Calculations on cubic strontium difluoride (SrF2) in Fm-3m, #225 (fluorite-type structure, in tension along [111], other stresses relaxed) with r²SCAN yield a volume change (at 1% tensile strain) of 0.4 %, a volume change (at 2.5% tensile strain) of 1.0 %, a volume change (at 5% tensile strain) of 2.1 %, a volume change (at 7.5% tensile strain) of 3.2 %, a volume change (at 10% tensile strain) of 4.4 % and a volume change (at 12.5% tensile strain) of 5.8 %.
With r²SCAN, we obtain for Re on Al's site in wurtzite AlN in P63mc (net spin 4 μB at charge 0 and 5 μB at charge -1, in a metastable form at charge 0) a mass-weighted displacement ΔQ between the charge states (0/-1) of 3.76 amu^½ Å and a largest displacement of an atom between the charge states (0/-1) of 0.25 Å.
With r²SCAN ΔSCF, we obtain for the (Sr_Zr + Nb_Zr) complex in monoclinic zirconium oxide in P21/c, #14 (charge -1, atom: Sr with 7 O at 2.28 to 2.45 Å, part of the defect) (remark: such values missed their lab check, which had only other elements) a core-level Sr 3d binding-energy shift (relative to Sr on Zr's site at charge -2) of 0.27 eV, an initial-state part of the Sr 3d shift (relative to Sr on Zr's site at charge -2) of 0.27 eV and a final-state (screening) part of the Sr 3d shift (relative to Sr on Zr's site at charge -2) of 0.00 eV.
Calculations on the (Vac_Al + N_O) complex in theta-aluminium oxide (charge 0, spin 1, on the Al site with 4 O at a mean 1.77 Å and the O site with 3 Al at a mean 1.83 Å, about Cs symmetry, nucleus: O with 4 Al at 1.84 to 1.99 Å, 2.55 Å from the atom with the most spin, mean of 2 alike) with PBEsol on HSE06 geometries yield an isotropic ¹⁷O hyperfine coupling a of -4.40 MHz, an axial ¹⁷O hyperfine coupling b (A∥ = a + 2b) of -1.99 MHz, a quadrupole coupling eQVzz/h of ¹⁷O of -0.91 MHz and a net spin on the atom (in its Voronoi cell) of 0.023 electrons.
Calculations on the gas-phase ion-pair formation e⁻ + MnCp(CO)2(PF3) → MnCp(CO)(PF3)⁻ + CO⁺ + e⁻ with r²SCAN-D4//ωB97X-D3(BJ) (remark: not checked against measurements; the double hybrid and the other functionals disagree) yield a thermochemical threshold energy at 0 K of 14.59 eV.
Calculations on the aqueous cleavage of the Si-O bond of Si(OH)3-OSO2OH (a cluster model of SiO2 in sulfuric acid) by water (helped by NH3) (3 further explicit waters, etchant at 1 mol/L, associative path) with B3LYP-D4/C-PCM (remark: this method missed its lab check) yield a Gibbs energy rise at 25 °C (between the two points that set ωB97M-V's barrier) of 48.2 kJ/mol.
Calculations on Mo substitutionals on Ti sites at the (131) TB in C54 TiSi2 (2.74 solute atoms per nm², with a the shortest axis and c the longest) with r²SCAN (remark: the solute's site lies off the boundary plane) yield a shortest Mo-Si distance of 2.54 Å, a shortest Mo-Ti distance of 3.17 Å, a Bader charge of the Mo solute of 0.23 e and an expansion normal to the boundary, relative to the clean one of -0.04 Å.
With harmonic transition-state theory on r²SCAN+rVV10//rev-vdW-DF2, we obtain for dissociation of adsorbed SiBrI into SiBr* and I* on Si-terminated Mo5Si3(110) (remark: the same calculation in rev-vdW-DF2 missed its lab check on barriers) a log10 of the forward rate constant in s⁻¹ (200 °C) of 9.0, a log10 of the forward rate constant in s⁻¹ (300 °C) of 9.6, a log10 of the forward rate constant in s⁻¹ (400 °C) of 10.0 and a log10 of the backward rate constant in s⁻¹ (300 °C, per site at unit coverages) of 3.7.
With HSE06 on r²SCAN+rVV10 geometries, we obtain for Pca2₁ Hf0.5Zr0.5O2 with 3.12% Sc on cation sites and 1.56% H on anion sites (stress-free, one quasi-random Zr16Hf15ScO63H cell, uniform polarization reversal with the polar and spacer layers swapping roles) (remark: another path to the same state is lower) a calculated band gap (at the transition state) of 5.95 eV.
Calculations on the reaction SiH2* → SiH* + H* (further dissociation; following SiH4 → SiH3* + H* and then SiH3* → SiH2* + H*; the grafted Si is bonded to four W of the surface) on clean W(110) (1.13 nm² cell) with rev-vdW-DF2//r²SCAN+rVV10 (remark: not checked against measurements) yield a reaction energy of -0.38 eV.
With r²SCAN, we obtain for interstitial Pd diffusion in hexagonal tantalum diboride (TaB2) in P6/mmm, #191 a magnetic moment of Pd (in the lowest state) of 0 μB, a relaxation volume (in the lowest state) of 24.8 Å³ and a shortest Pd-B distance (in the lowest state) of 2.00 Å.
With HSE06 ΔSCF on r²SCAN+rVV10 geometries, we obtain for a C atom (bonded to 3 H and N; C-N 1.49 Å; one of 2 alike) of intact adsorbed Hf(NMe2)4 on chlorine-passivated Si0.5Ge0.5(100)-2×1 surface (one Cl on each dimer atom) (coverage 0.82 per nm²) (remark: its lab check passed, but had no case like this; one random arrangement of the alloy; at best metastable, as a reacted form is lower) a core-level C 1s binding energy (from the vacuum level of the adsorbate-free surface, calibrated to one measured line) of 291.12 eV.